Q: What does HSE06-D3(BJ)//r2SCAN+rVV10 give for the reaction AlBr* + 2 F* → Al vacancy + AlF2Br(g) at a top Al atom (originally bonded to 5 F) on fivefold-coordinated site on the α-AlF3 (01-12) surface (cell area 1.92 nm²) (remark: not checked against measurements; a state may be metastable)?
A: The energy to desorb the etch product is 4.41 eV.

Task: estimate the harmonic transition-state theory on r2SCAN+rVV10//rev-vdW-DF2 result for the dissociation step *CH3C → *CH3 + *C on the (0001) facet of Ru (remark: the same calculation in rev-vdW-DF2 missed its lab check on barriers; a stray imaginary mode, so a lower structure may lie near).
Answer: log10 of the rate constant of the forward reaction in s⁻¹ at 200 °C -1.8, log10 of the rate constant of the forward reaction in s⁻¹ at 300 °C 0.8, log10 of the rate constant of the forward reaction in s⁻¹ at 400 °C 2.6 and log10 of the reverse rate constant in s⁻¹ at 300 °C, per site at unit coverages 1.8

Task: estimate the r2SCAN with semicore states result for an In atom (bonded to 6 O at 2.10 to 2.45 Å) in In-Ga-Zn oxide (amorphous, 2:1:1 metal atomic ratio) (no defects, quench #6) (remark: such values missed their lab check, which had only other elements; a learned potential made the glass).
Answer: C_Q (e²qQ/h) of ¹¹⁵In -199 MHz

Q: What does transition-state theory on rev-vdW-DF2//r2SCAN+rVV10 give for the reaction Si2H6(g) → Si2H5* + H* (dissociative adsorption; Si2H5 goes to the Ge atom and H to the Si atom) at neighbouring atoms of two dimers in one row (bare Si and bare Ge) on clean Si(001)-2×1 (2.36 nm² cell) (remark: r2SCAN+rVV10 missed its lab check on barriers; a state with two lone dangling bonds may have a lower, spin-polarized form)?
A: The log10 r (r in s⁻¹ per free site), from the gas phase at 1 Torr and 400 °C is 2.4, the log10 r (r in s⁻¹ per free site), from the gas phase at 1 Torr and 600 °C is 2.3, the log10 r (r in s⁻¹ per free site), from the gas phase at 1 Torr and 800 °C is 2.3, the log10 r (r in s⁻¹ per free site), from the gas phase at 1 Torr and 1000 °C is 2.3, the base-10 logarithm of the rate constant (s⁻¹) at 400 °C, with the adsorbed state as the initial state is 9.2 and the base-10 logarithm of the rate constant (s⁻¹) at 600 °C, with the adsorbed state as the initial state is 9.9.

Task: estimate the r2SCAN+rVV10 result for SiMe3(NMe2) adsorbed on AlN(0001), with NH2 on three in four of the top Al atoms and NH3 on the rest (coverage 1.00 per nm², intact) (remark: the slab has an unscreened polarization field).
Answer: E_def,surf 0.05 eV, ΔE_def of the adsorbate 0.03 eV, ΔE_int of the deformed adsorbate and slab -0.69 eV and nonlocal vdW term of the adsorption energy -0.41 eV

Task: estimate the B3LYP-D4/C-PCM result for the first intermediate in the aqueous cleavage of the Si-O bond of Si(OH)3-OSi(OH)3 (a cluster model of SiO2) by water (helped by H3PO4) (3 further explicit waters, etchant at 1 mol/L, associative path; at this point: adduct).
Answer: Si(central)–O(leaving) bond length 1.646 angstrom

Task: estimate the harmonic transition-state theory on RPBE//rev-vdW-DF2 result for the reaction CCH2CH2C* + O* → CCH2CHC* + OH* on Ir(111).
Answer: log10 of the forward rate constant in s⁻¹ at 200 °C, per site at unit coverages -4.9, log10 of the forward rate constant in s⁻¹ at 300 °C, per site at unit coverages -1.8, log10 of the forward rate constant in s⁻¹ at 400 °C, per site at unit coverages 0.4 and log10 of the reverse rate constant in s⁻¹ at 300 °C, per site at unit coverages 3.6

Q: What does GGA-PBEsol give for wurtzite Al0.67Sc0.33N with Ga on 16.7% of the cation sites ((0001) film at 0% biaxial strain, one quasi-random Al24Sc16Ga8N48 cell) (remark: not checked against measurements)?
A: The longitudinal wave velocity along the c axis at constant electric displacement is 7.98 km s⁻¹.

Task: estimate the r²SCAN result for F impurity at the Σ9 (114)[1-10] symmetric tilt grain boundary in face-centered cubic Rh (Rh-site substitution, d = 2.2 Å from the GB plane, GB area per solute 1.23 nm²) (remark: this method missed its lab check).
Answer: E_seg vs. substitutional solute in bulk Rh (E_seg < 0: segregation favored) -0.66 eV

Task: estimate the r²SCAN result for MgO (#225) (pure shear stress on the (110) plane in the [001] direction).
Answer: strain energy at 1.4% shear strain 0.9 meV per atom, strain energy at 3.5% shear strain 5.6 meV per atom, strain energy at 7% shear strain 22.5 meV per atom, strain energy at 10.5% shear strain 50.7 meV per atom, strain energy at 14% shear strain 90.2 meV per atom and strain energy at 17.5% shear strain 141.2 meV per atom

Task: estimate the r2SCAN+rVV10//rev-vdW-DF2 result for the reaction Ti(N(CH3)2)2* → Ti(CH3NCH2)(N(CH3)2)* + H* on Si-terminated C54-TiSi2(111) (remark: the same calculation in rev-vdW-DF2 missed its lab check; the barrier may be too low, as DFT didn't follow the whole path).
Answer: forward activation barrier from the adsorbed reactant 0.96 eV

Q: What does CCSD(T)-corrected RPA+rSE//r2SCAN+rVV10 give for CF2 adsorbate on the (0001) surface of α-quartz SiO2 with a geminal silanol coverage of 9.7 per nm² (molecular adsorption, coverage 0.70 nm⁻²) (remark: not checked against measurements; at best metastable, as a reacted form is lower in r2SCAN+rVV10)?
A: The adsorption energy E_ads (negative = exothermic) is -0.21 eV.

Q: What does LDA give for Ruddlesden-Popper Sr2TiO4 with 4 Pb for Sr in 4 formula units (lowest arrangement found, stress-free, space group P21/m, the ideal Ruddlesden-Popper cell's axes a ≤ b) (remark: the same calculation in PBEsol on the r2SCAN+rVV10 structure missed its lab check)?
A: The high-frequency dielectric constant along a is 6.56, the electronic dielectric constant ε_∞ along b is 6.08 and the cc component of the high-frequency dielectric tensor ε_∞ is 5.86.

Q: What does HSE06 ΔSCF on r2SCAN+rVV10 geometries give for a Cl atom (bonded to Si; one of 2 alike) of intact adsorbed SiHCl3 on dimerized Si(100) (2×1) fully covered by NH2/H pairs, one per dimer, with the NH2 groups in line along one side of the row (0.85 nm⁻² coverage) (remark: not checked against measurements)?
A: The Cl 2p3/2 binding energy shift relative to Cl bonded to Si in gas-phase SiHCl3 is -2.79 eV.

Q: What does detailed balance with unit sticking on optB88-vdW//rev-vdW-DF2 give for cyclo[CH2CH2CH2CHCH] adsorbed on Si-terminated Mo3Si(110) (remark: the same calculation in rev-vdW-DF2 missed its lab check on binding energies)?
A: The log10 k_des(200 °C) in s⁻¹ is 9.5, the log10 k_des(300 °C) in s⁻¹ is 10.9 and the log10 k_des(400 °C) in s⁻¹ is 11.9.

Q: What does PBE0-D3(BJ) give for gaseous NbI5?
A: The μ is 0.00 D, the energy of the highest occupied molecular orbital (HOMO) is -7.27 eV, the calculated HOMO-LUMO gap is 2.99 eV, the zero-point energy is 8.9 kJ/mol and the entropy S°(T) at T = 298 K is 475 J/(mol K).

Q: What does GGA-PBEsol give for the Ni adatom on Si-terminated fluorite NiSi2(111) (non-reconstructed surface, lowest-γ termination) (remark: the same calculation in r2SCAN missed its lab check on pure metals' adatoms; which defect holds an off-stoichiometry is unsure; a lower path may exist; this ideal face wouldn't be stable in equilibrium)?
A: The Q (E_f + E_m) for the stoichiometric crystal at 300 °C is 2.73 eV.

Task: estimate the LAK on r2SCAN geometries result for an O atom (bonded to 2 Ga and 2 Zn at 1.90 to 2.03 Å) in In-Ga-Zn oxide (amorphous, 1:3:2 metal atomic ratio) (no defects, quench #7) (remark: such values missed their lab check; a learned potential made the glass).
Answer: C_Q(¹⁷O) -1.98 MHz

Q: What does DD-PBE0 on HSE06 geometries give for interstitial C (C_{i}) in 4H-SiC (4H polytype, charge -1, spin 1/2, about Cs symmetry, nucleus: Si with 4 C at 1.78 to 1.90 Å, 2.53 Å from the atom with the most spin, mean of 2 alike)?
A: The net unpaired spin inside the atomic Voronoi polyhedron is 0.035 electrons.

Task: estimate the CCSD(T)//PBE0-D3(BJ) result for the gas-phase reaction Ir(acac)(CO)2 → Ir(acac)(CO) + CO (acac: acetylacetonate) (remark: not checked against measurements).
Answer: molar enthalpy of reaction at 298 K 284.5 kJ/mol

Task: estimate the HSE06 on r2SCAN geometries result for a Zn atom (bonded to 4 O; 3.43 Å from the defect) at an O vacancy (charge 0; the missing O was bonded to 1 In, 1 Ga and 1 Zn; nearest metals In at 1.1 Å, Zn at 1.8 Å, Ga at 2.9 Å, Zn at 3.1 Å and Zn at 3.3 Å) in In-Ga-Zn oxide (amorphous, 1:1:4 metal atomic ratio) (remark: such values missed their lab check; a learned potential made the glass).
Answer: ⁶⁷Zn NQCC (C_Q) -13.1 MHz

Task: estimate the harmonic transition-state theory on RPBE//rev-vdW-DF2 result for the loss of one Cl atom from adsorbed BCl2 to the Mo(111) surface, leaving BCl* and Cl*.
Answer: log10 of the rate constant of the forward reaction in s⁻¹ at 200 °C 11.4, log10 of the rate constant of the forward reaction in s⁻¹ at 300 °C 11.6, log10 of the rate constant of the forward reaction in s⁻¹ at 400 °C 11.8 and log10 of the reverse rate constant in s⁻¹ at 300 °C, per site at unit coverages 0.1

Q: What does r²SCAN give for R3m-phase InGaZnO4 doped on the Zn site at Sr/(Sr + Zn) = 25 at.% (3.1×10²¹ Sr atoms/cm³) (crystal with separate Ga and Zn layers, neutral dopants in a periodic supercell, undoped r2SCAN lattice parameters, without SOC) (remark: not checked against measurements)?
A: The valence-band shift ΔE_v relative to the undoped crystal, aligned at the host cores is -0.265 eV, the VBM spectral weight is 72 %, the strontium character of the valence band edge is 2.0 %, the shift of the conduction band minimum on doping, referenced to the host atomic cores is 0.169 eV, the conduction-band-edge spectral weight after doping is 90 % and the Sr contribution to the conduction band minimum is 1.2 %.

Q: What does binary-encounter-Bethe (BEB) theory on Hartree-Fock orbitals with an ωB97M-V threshold give for gaseous WI3 (name: tungsten triiodide) (remark: not checked against measurements; Hartree-Fock's electronic state may differ from DFT's)?
A: The total ionization cross section at an incident electron energy of 8 eV is 0.0285 Å², the total ionization cross section at an incident electron energy of 10 eV is 0.567 Å², the total ionization cross section at an incident electron energy of 12 eV is 2.05 Å², the total ionization cross section at an incident electron energy of 15 eV is 5.94 Å², the total ionization cross section at an incident electron energy of 20 eV is 11.2 Å² and the total ionization cross section at an incident electron energy of 30 eV is 16.8 Å².

Q: What does PBEsol on HSE06 geometries give for N replacing O next to a Zn-site vacancy (NO–VZn) in zincite (ZnO) (charge -2, spin 1/2, about Cs symmetry, nucleus: Zn with 1 N at 1.91 Å and 3 O at 1.96 to 2.03 Å, 1.91 Å from the atom with the most spin)?
A: The ⁶⁷Zn electric quadrupole coupling e²qQ/h is -20.9 MHz and the net unpaired spin inside the atomic Voronoi polyhedron is 0.025 electrons.

Task: estimate the r²SCAN result for an O atom (bonded to 2 Ga and 1 Zn at 1.82 to 1.94 Å) in low-density amorphous InGaZnO4 (5.24 g/cm³) (no defects, quench #7) (remark: such values missed their lab check; a learned potential made the glass).
Answer: C_Q(¹⁷O) 5.19 MHz and electric-field-gradient (EFG) asymmetry η 0.72

Q: What does rev-vdW-DF2 give for S_Si in PtSi(011) (Si termination, depth 3.1 Å) (b < a < c setting) (remark: this method missed its lab check on pure metals)?
A: The substitution energy of S for Si (S referenced to gas-phase H2S minus H2, Si to solid Si) is 2.00 eV and the E_seg (vs. equivalent site 5.1 Å deep, negative when this site is preferred) is 0.25 eV.

Q: What does B3LYP-D4/C-PCM give for the second transition state in the aqueous oxidation of the Si-Si bond of SiH2(OH)-SiH2PH2 (a cluster model of phosphorus-doped silicon) by HO2⁻ (3 further explicit waters, etchant at 1 mol/L, multistep oxidation; at this point: Si-O forms, Si-Si breaks, O-O breaks and H transfer)?
A: The Si-Si bond distance (bond to the leaving group) is 2.493 angstrom and the magnitude of the imaginary frequency ν‡ is 316 cm-1.

Task: estimate the PBE0-D3(BJ)//ωB97X-D3(BJ) result for the gas-phase dissociation AsOCl → AsO + Cl (remark: not checked against measurements).
Answer: energy required to break the bond at T = 0 K 3.48 eV

Task: estimate the HSE06 result for C replacing Al next to an Al-site vacancy (CAl–VAl) in alpha-Al2O3 (charge +2, spin 2, about C1 symmetry, nucleus: C with 3 O at 1.28 to 1.29 Å, part of the defect, 6.49 Å from the atom with the most spin) (remark: the ground state is unsure).
Answer: ¹³C Fermi contact term a 0.01 MHz, axial component b of the carbon-13 hyperfine tensor (A∥ = a + 2b) 0.23 MHz and net unpaired spin inside the atomic Voronoi polyhedron 0.000 electrons

Q: What does transition-state theory on optB88-vdW//r2SCAN+rVV10 give for the reaction [C2H3O2]* + Mo(C6H6)2 → [C2H3O2]Mo(C6H6)* + C6H6 at a full inhibitor layer of acetic acid (bound by AcOH → C2H3O2* + ½ H2; 7.4 per nm²) on bare W(110) (1.48 nm² cell, gas at 10 Pa) (remark: not checked against measurements; a lower path may exist; a structure isn't fully relaxed; from a constrained structure, not a true saddle; with estimated vibrations)?
A: The log10 of the reactive sticking probability at 250 °C is -21.2.

Q: What does LDA give for polar orthorhombic (Pca2_1) Hf0.5Zr0.5O2, Al on 6.25% of cation sites, Ce on 3.12% of cation sites, compensating O vacancies on 1.56% of O sites (zero pressure, single Zr15Hf14Al2CeO63 SQS realization, uniform (no nucleation or domain walls) switching through the tetragonal phase) (remark: the same calculation in r2SCAN+rVV10 missed its lab check; the tetragonal structure is distorted; real films switch at far lower fields)?
A: The E_c,int from the path's maximum slope, forward direction is 16.8 MV/cm and the intrinsic coercive field from the maximum slope of the switching path, backward is 17.3 MV/cm.